Simulation summary

Compound & System & Functional & Remark & E$_{seg}$^FS (substitutional site in bulk Cu → most stable site on either fracture surface, negative = bound) [eV] \\
\hline
chlorine at a Σ = 7 (111) twist boundary in an fcc copper bicrystal & solute coverage of one atom per 1.16 nm² & r²SCAN & not checked against measurements & -3.82 \\